compound & case & functional & remark & reaction energy of the ligand's uptake [eV] \\
\hline
α-AlF3(01-12) at its sixfold site & reaction Al(dmae)* + F* + Hdmae(g) → Al(dmae)2* + HF(g) (dmae = 2-dimethylaminoethoxide) at a top Al atom (originally bonded to 6 F), 1.92 nm² cell & HSE06-D3(BJ)//r2SCAN+rVV10 & not checked against measurements; crowded by its periodic images & -0.21 \\
(110) surface of ZnF$_2$ & reaction Zn(NH3)* + NH3(g) → Zn(NH3)2* at a top Zn atom (originally bonded to 5 F), surface area of 1.65 nm² per cell & r2SCAN+rVV10 & not checked against measurements; a state may be metastable & -0.28 \\
amorphous-phase HfF$_4$ & reaction Hf* + F* + Hacac(g) → Hf(acac)* + HF(g) at a top Hf atom (originally bonded to 6 F), surface area of 1.39 nm² per cell & ωB97M-V//r2SCAN+rVV10 & not checked against measurements; one site of one small amorphous model & -1.00 \\
fluorinated wurtzite ZnO(10$\bar{1}$0) with 11.9 F/nm² & reaction Zn* + F* + HCOOH(g) → Zn(HCOO)* + HF(g) at a top Zn atom (originally bonded to 4 F and 1 O), surface area of 1.34 nm² per cell & RPBE//r2SCAN+rVV10 & not checked against measurements; the surface is metastable, as it has a lower form & 0.42 \\
chlorinated ($\bar{1}$11)-oriented slab of monoclinic HfO$_2$ with 9.2 × 10¹⁴ chlorine atoms per cm² & reaction Hf* + THF(g) → Hf(THF)* at a top Hf atom (originally bonded to 4 O and 3 Cl), surface area of 1.31 nm² per cell & rev-vdW-DF2//r2SCAN+rVV10 & not checked against measurements; includes the strain of a crowded layer; may include a rearrangement of the surface & -1.66 \\
clean Y$_2$O$_3$(111) slab with the bixbyite structure & reaction Y(HCOO)2* + HCOOH(g) → Y(HCOO)3* + H* (on O) at a top Y atom (originally bonded to 5 O), surface area of 1.94 nm² per cell & RPBE//r2SCAN+rVV10 & not checked against measurements; a state may be metastable & -0.75 \\
fluorinated β-Ga2O3(010), with 11.6 F per nm² & reaction Ga* + F* + SiBr4(g) → GaBr* + SiFBr3(g) at a top Ga atom (originally bonded to 3 F and 2 O), 1.37 nm² cell & HSE06-D3(BJ)//r2SCAN+rVV10 & not checked against measurements; the surface is metastable, as it has a lower form & -1.19 \\
β-ZrF$_4$(100) bearing one additional ZrF$_4$ unit & reaction Zr(hfac)2* + F* + Hhfac(g) → Zr(hfac)3* + HF(g) at the added Zr atom (originally bonded to 6 F), surface area of 1.54 nm² per cell & ωB97M-V//r2SCAN+rVV10 & not checked against measurements; crowded by its periodic images & -0.32 \\
amorphous Al2O3 with 7.2 F per nm² & reaction AlI2* + F* + SiI4(g) → AlI3* + SiFI3(g) at a top Al atom (originally bonded to 2 O and 2 F), 1.11 nm² cell & HSE06-D3(BJ)//r2SCAN+rVV10 & not checked against measurements; a state may be metastable; one patch of a glass that a learned potential made; the surface is metastable, as it has a lower form & 0.71 \\
CaF2(111) & reaction Ca(acac)* + F* + Sn(acac)2(g) → Ca(acac)2* + SnF(acac)(g) at a top Ca atom (originally bonded to 7 F), 1.52 nm² cell & ωB97M-V//r2SCAN+rVV10 & not checked against measurements; crowded by its periodic images & 0.14 \\
clean monoclinic HfO$_2$($\bar{1}$11) surface & reaction Hf(CH3COO)* + CH3COOH(g) → Hf(CH3COO)2* + H* (on O) at a top Hf atom (originally bonded to 6 O), surface area of 1.31 nm² per cell & RPBE//r2SCAN+rVV10 & not checked against measurements; a state may be metastable & -0.70 \\
fivefold site of GaF$_3$(01$\bar{1}$2) & reaction Ga(Me2amd)* + F* + H(Me2amd)(g) → Ga(Me2amd)2* + HF(g) (Me2amd = N,N'-dimethylacetamidinate) at a top Ga atom (originally bonded to 5 F), surface area of 2.01 nm² per cell & HSE06-D3(BJ)//r2SCAN+rVV10 & not checked against measurements; a state may be metastable & 0.87 \\